formula & space group & theory & calculated band gap E$_{g}$ [eV] & experiment \\
\hline
AgIn$_{2}$S$_{3}$I & Cm & HSE06 & 1.79 & - \\
Au$_{2}$Al & Cmc2$_{1}$ & HSE06 & 0.00 & Au2Al (phase not stated): band gap 0 eV (metallic, no gap) \\